crystal, system, theory, remark, result
the reaction CH3CH* → CH3* + CH* on Ir(100), -, optB88-vdW//rev-vdW-DF2, the same calculation in rev-vdW-DF2 missed its lab check, activation barrier from the adsorbed reactant 1.22 eV
reaction (CH3)2NNH2* → N(CH3)2* + NH2* on Ru(0001) precovered with 2.9 tmm per nm², "1.02 nm² cell, tmm: trimethylenemethane", rev-vdW-DF2, this method missed its lab check on clean surfaces' barriers, "activation barrier from the adsorbed reactant 0.52 eV; energy of the transition state less that on the clean surface, both relative to the gas 1.44 eV"